Q: What does HSE06 on r2SCAN geometries give for an O atom (bonded to 1 In, 1 Ga and 1 Zn at 1.82 to 2.03 Å) in InGaZnO4 (amorphous, low density, 4.75 g/cm³) (defect-free quenched configuration #7) (remark: such values missed their lab check; a learned potential made the glass)?
A: The C_Q(¹⁷O) is 6.41 MHz.

Task: estimate the HSE06 on r2SCAN geometries result for an O atom (bonded to 3 In and 1 Zn; 3.28 Å from the defect) at an O vacancy (charge 0; the missing O was bonded to 1 Ga and 2 Zn; nearest metals Ga at 1.6 Å, Zn at 1.7 Å, Zn at 1.8 Å, In at 3.0 Å and Ga at 3.4 Å) in non-crystalline In–Ga–Zn oxide with [In]:[Ga]:[Zn] = 5:1:3 (remark: such values missed their lab check; a learned potential made the glass).
Answer: C_Q(¹⁷O) 2.65 MHz